DFT results

compound, symmetry, system, functional, remark, result
amorphous Al2O3 with 7.2 OH per nm², -, "reaction [C4H9O3P]H* + MoCl5 → [C4H9O3P]MoCl4* + HCl at a full inhibitor layer of butylphosphonic acid (bound by BuPO3H2 + OH* → PC4H10O3* + H2O; 5.4 per nm²), 1.11 nm² cell", rev-vdW-DF2//r2SCAN+rVV10, not checked against measurements; a chelated product may be lower; one patch of a glass that a learned potential made; the reference layer relaxed to a lower form; the slab has a lower form, "overall reaction energy, separated reactants to separated products 0.54 eV"
(CH3)3CNH2 adsorbed on Al-terminated Al3Ta(110), -, -, rev-vdW-DF2, this method missed its lab check on binding energies, "G_ads (harmonic), 10 Pa, 200 °C 0.16 eV; G_ads (harmonic), 10 Pa, 300 °C 0.42 eV; G_ads (harmonic), 10 Pa, 400 °C 0.68 eV"
gas-phase dissociative ionization e⁻ + Ta(NtBu)(NEtMe)3 → Ta(NtBu)(NEtMe)2⁺ (rearranged) + NEtMe + 2 e⁻, -, -, r2SCAN-D4//ωB97X-D3(BJ), not checked against measurements, thermodynamic threshold energy at 0 K 9.30 eV
organosilicate glass (SiCOH) with CH3/Si = 1 (Si₂₂C₂₂O₃₃H₆₆ model), -, "reaction Si-O + NH3 → Si-NH2 + H-O of one molecule with one Si-O bond, scission of a representative 1.62 Å bond, with 3 O and 1 C around the attacked silicon and 2 Si subtending 150° at the leaving oxygen", rev-vdW-DF2 on r2SCAN+rVV10 geometries, "barely checked against measurements; the glass is a bond-switching model; probably about 0.2 eV too low, to judge by coupled cluster on molecules", relative TS energy ΔETS (w.r.t. the gas-phase reactant and guest-free glass) 1.40 eV; ΔE‡ relative to the molecule's lowest minimum beside the bond 1.53 eV
a free-standing (100) film of 8 cation layers cut from rock salt (Fm-3m) MgO, -, "at +2% biaxial strain, bare", PBEsol on r2SCAN+rVV10 geometries, not checked against measurements, "surface energy σ (mean of both faces, relative to the equally strained crystal) 1.09 J m⁻²; energy relative to the bulk rock salt (Fm-3m) phase without strain 161.1 meV per cation; energy of the equally strained crystal that it was cut from relative to the bulk rock salt (Fm-3m) phase without strain 6.0 meV per cation; magnitude of the vacuum potential step across the slab 0.00 eV"
baddeleyite-type hafnium oxide, -, "Sn_Hf–V_O center, on O bonded to 3 Hf at 2.08 Å on average, magnetization 0 μB per cell at charge +2 and 1 μB per cell at charge +1, not the lowest-energy form at charge +1", HSE06, one charge is never the lowest (negative U); such values missed their lab check, "relaxation energy in charge state +2, from the equilibrium geometry of charge state +1 1.62 eV; electron–phonon coupling strength (Huang–Rhys factor) in charge state +2, from the geometry of charge state +1 52; effective phonon energy ħΩ in charge state +2, along the +2/+1 configuration coordinate 28 meV; relaxation energy in charge state +1, from the equilibrium geometry of charge state +2 1.51 eV; electron–phonon coupling strength (Huang–Rhys factor) in charge state +1, from the geometry of charge state +2 47; effective phonon energy ħΩ in charge state +1, along the +2/+1 configuration coordinate 28 meV"
2H-MoSe2, P63/mmc, Ta on Mo's site, DD-RSH-CAM, "spin-orbit coupling matters here, and is left out; may be too deep; less sure for a partly filled d or f shell; this method missed its lab check", charge-state transition level (−/0) referenced to the VBM 0.20 eV; charge-state transition level (−/0) under the CBM 1.18 eV
"Hf₀.₅Zr₀.₅O₂:(Y,Nb) in the polar Pca2₁ phase, on 12.5% and 12.5% of cation sites respectively", -, "unstressed, disorder represented by a single Hf₁₂Zr₁₂Y₄Nb₄O₆₄ quasirandom cell", HSE06, not checked against measurements, calculated band gap (counting any defect levels) 4.69 eV